Computed values

[DFT-r2SCAN] Ag3LaSi2 in P6/mmm, No. 191 (remark: doubtful: it includes the strain energy of another functional's geometry): formation energy from the elements = -0.1 eV/atom
[DFT-r2SCAN] Sn2Pb3S5 in C2/m, No. 12: formation energy from the elements = -0.6 eV/atom
[DFT-PBE] WLaAs3 in R-3c, No. 167 (remark: doubtful: it includes the strain energy of another functional's geometry): formation energy from the elements = -0.3 eV/atom
[PET-MAD-S 1.6 (machine-learned potential)] B2NP in P-6m2 (remark: doubtful: it includes the strain energy of another functional's geometry): formation energy from the elements = 0.1 eV/atom
[DFT (LDA)] IrRu2 in C2/c, No. 15: formation energy from the elements = -0.1 eV/atom
[SCAN] rock-salt TaC (remark: doubtful: it includes the strain energy of another functional's geometry): formation energy from the elements = -0.6 eV/atom [experimental value: formation enthalpy -35 kcal/mol (298 K)]
[DFT-PBEsol] NbZrSi2 in Pmc21, No. 26: formation energy from the elements = -0.8 eV/atom
[DFT-PBE] Fe3Pt2Ni7 in Pmmm: formation energy from the elements = -0.1 eV/atom